According to LDA, NOTiZr (R3m) (remark: doubtful: it includes the strain energy of another functional's geometry) has an energy of formation of -2.50 eV per atom.
According to PBE+D3(BJ), hexagonal TeZn (P6₃mc) (remark: doubtful: it includes the strain energy of another functional's geometry) has an energy of formation of -0.37 eV per atom. Experimentally, TeZn (F-43m) has a formation enthalpy of -28.5 kcal/mol, or -0.618 eV/atom (298 K).
According to PET-OMAD-S (machine-learned potential), orthorhombic ZnSiN2 (Pna21) has an energy of formation of -0.93 eV per atom.
At the rev-vdW-DF2 level, a sheet of NbBiCl (P3m1) (1 layer) shows an energy of formation of -0.46 eV per atom.
According to PBE+D3(BJ), a 2D slab of NbS₂Se₂W (Cm) (layer number N = 1) has an energy of formation of -0.76 eV per atom.
According to BLYP, NbSi₆Ta₂ (C222) (remark: doubtful: it includes the strain energy of another functional's geometry) has an energy of formation of -0.14 eV per atom.
According to LDA, S₄TaW (P3̄m1) has an energy of formation of -1.13 eV per atom.
At the r²SCAN level, CsCl-type RuSi (Pm3̄m) shows an energy of formation of -0.65 eV per atom. When RuSi (phase not stated) is measured, the formation enthalpy is -67 kJ/mol (298 K).
According to LDA, BCo₂ (I4/mcm) (remark: doubtful: it includes the strain energy of another functional's geometry) has an energy of formation of -0.33 eV per atom.
At the PBE+D3(BJ) level, γ-Ge₃N₄ (Fd3̄m) (remark: doubtful: it includes the strain energy of another functional's geometry) shows an energy of formation of -0.13 eV per atom. Experiment gives Ge3N4 (phase not stated) a formation enthalpy of -65.3 kJ/mol (298 K).
At the r2SCAN+rVV10 level, a 2D slab of HfS₂Se₂Sn (Pm) (layer number N = 1) (remark: doubtful: it includes the strain energy of another functional's geometry) shows an energy of formation of -0.99 eV per atom.
According to r²SCAN, BiSbSeTe₂ (P2/m) (remark: doubtful: it includes the strain energy of another functional's geometry) has an energy of formation of -0.27 eV per atom.